Task: estimate the MS1 result for TaRhRu2 (I-4m2).
Answer: ΔEf -0.30 eV/atom

Q: What does HSE06 give for cubic MnZrF6 ((001) in-plane biaxial strain of +1%) (remark: doubtful: two programs disagree under PBEsol)?
A: The lowest optical phonon frequency at Γ (imaginary shown as negative) is 44.43 1/cm.

Q: What does PBEsol+D3 give for BaSiF6 (Fm-3m)?
A: The electron effective mass is 0.53 m_e.

Q: What does SevenNet-0+D3(BJ) (machine-learned potential) give for SrLa2O2F4 (I4/mmm)?
A: The lowest optical phonon frequency at Γ (imaginary shown as negative) is 18.37 1/cm.